compound & system & theory & remark & In 1s binding energy shift in the initial-state approximation, relative to the In mean in the pristine film [eV] & initial-state indium 1s core-electron binding energy minus that of the same atom without the defect [eV] \\
\hline
amorphous InGaZnO4 (cooled at 270 K/ps) & In atom (neighbours O at 2.10, 2.11, 2.12, 2.12 and 2.29 Å; nearest metal Ga at 3.33 Å; 2.24 Å from the defect) at an O vacancy (charge +2; the missing O was bonded to 3 In and 1 Ga; nearest metals In at 2.0 Å, In at 2.2 Å, Ga at 2.8 Å, In at 2.8 Å and In at 3.5 Å) & DFT-r2SCAN & not checked against measurements; a learned potential made the glass; the structure isn't a minimum in HSE06; includes a lasting rearrangement of the glass; without the cell's charged background, about 0.2 eV higher per unit of positive charge; with the core hole its sign may differ & 0.14 & 0.47 \\